DFT results

A surface Al atom (bonded to 5 O, and to P of the adsorbate; 2.0 Å below the adsorbate-free surface's top heavy atom) beside intact adsorbed PH3 on amorphous Al2O3 with 7.2 OH per nm² (coverage 0.90 per nm²) was studied in PBEsol ΔSCF on r2SCAN+rVV10 geometries (remark: its lab check passed, but had no case like this; one small patch, and a learned potential made the glass; the surface is metastable, as it has a lower form; its calibration, in a metal, may not carry over), where its Al 2p3/2 core-electron binding energy (CEBE) from the adsorbate-free substrate's vacuum level on a scale anchored to one measured line equals 79.56 eV.
Within PBEsol ΔSCF on r2SCAN+rVV10 geometries, a surface Al atom (bonded to 6 Ru and 3 Al, and to F of the adsorbate; 0.1 Å above the adsorbate-free surface's top heavy atom) beside intact adsorbed TaF5 on bare RuAl(110) surface (adsorbed at an areal density of 1.00/nm²) (remark: its lab check passed, but had no case like this; its calibration, in a metal, may not carry over) is found to have a BE(Al 2p3/2) relative to the Fermi edge with single-line experimental calibration of 72.39 eV.
AlN(10-10) with one OH on each surface Al atom and one H on each surface N atom was studied in HSE06 ΔSCF on r2SCAN+rVV10 geometries (remark: its lab check passed, but had no case like this; the surface is metastable, as it has a lower form; its calibration, in a metal, may not carry over), where its interior Al 2p3/2 BE (depth ≈ 6 Å, vs. E_vac, one-point calibration to experiment) equals 78.31 eV.
Within r2SCAN ΔSCF on r2SCAN+rVV10 geometries, a surface Al atom (bonded to 6 Ni and 4 Al, and to Mo of the adsorbate; 0.1 Å above the adsorbate-free surface's top heavy atom; one of 2 alike) beside reacted Mo(CO)6 (split into C5MoO5 (on Al and Ni) and CO (on Ni)) on bare NiAl(110) surface (adsorbed at an areal density of 1.08/nm²) (remark: its lab check passed, but had no case like this; its calibration, in a metal, may not carry over; other products may be lower) is found to have a BE(Al 2p3/2) relative to the Fermi edge with single-line experimental calibration of 72.47 eV.
Within PBEsol ΔSCF on r2SCAN+rVV10 geometries, a surface Al atom (bonded to 9 Al, and to N of the adsorbate; 0.1 Å above the adsorbate-free surface's top heavy atom; one of 3 alike) beside adsorbed atomic N on bare Al(111) (coverage 0.91 per nm²) (remark: its lab check passed, but had no case like this) is found to have a BE(Al 2p3/2) relative to the Fermi edge with single-line experimental calibration of 72.75 eV and an Al 2p3/2 CLS relative to the substrate component of 0.11 eV.